Formula & System & Functional & Remark & Result \\
\hline
C54 TiSi$_{2}$ with Zn substituted on Ti sites at the (131) twin boundary & 0.73 nm² of boundary area per solute atom, cell axes in order of increasing length a, b, c & r2SCAN & not checked against measurements & segregation energy from a substitutional site in bulk TiSi2 (negative if bound) (most stable site) -0.67 eV \\
Ru substituting for Ti at the coincidence interface of C54 TiSi2(001) with Ru(0001) & substituting on the most open Ti site, one solute atom per 0.79 nm², matched at 1:3 surface cells, rotated by 29.9°, Ru strained by 2% and 1.4%, with a the shortest axis and c the longest & r2SCAN & not checked against measurements; an idealized interface, with no sites tried inside the Ru & segregation energy from a substitutional site in bulk TiSi2 (negative if bound) 0.06 eV \\
Mn substituting for Ti at the coincidence interface of C54 TiSi2(001) with Ti-terminated TiN(111) & a single solute atom per 1.38 nm², 7:19 in-plane cell ratio, misoriented by 4.2°, TiN strained -3.1%/-3.6%, shortest axis taken as a and longest as c & PBEsol & not checked against measurements; an idealized interface, with no sites tried inside the TiN; the host has moments that may be an artifact; the interface was relaxed in a higher electronic state & segregation energy from a substitutional site in bulk TiSi2 (negative if bound) (most stable site) -0.88 eV \\
Ti→Ru substitution at the coincident-site-lattice interface of C54 TiSi$_{2}$(001) and cubic 3C-SiC(111) (Si-terminated) & substituting on the most compressed Ti site, one solute atom per 0.59 nm², matched at 3:7 surface cells, rotated by 10.7°, SiC strained by 1.6% and 1%, with a the shortest axis and c the longest & r2SCAN & not checked against measurements; an idealized interface, with no sites tried inside the SiC & segregation energy from a substitutional site in bulk TiSi2 (negative if bound) 0.21 eV \\